[HSEsol] ZnGeO3 (space group C2/c): net magnetic moment = 0.00 μB per atom
[r2SCAN meta-GGA] Ca8Pa7TeF48 (space group I4mm): calculated band gap = 1.95 eV
[GW (G0W0 from r2SCAN)] NaCaHO (space group Pm, monoclinic), start: r²SCAN: calculated band gap = 6.38 eV
[r2SCAN+rVV10] ScSbO4 (space group I4_1md, tetragonal): formation energy = -2.60 eV per atom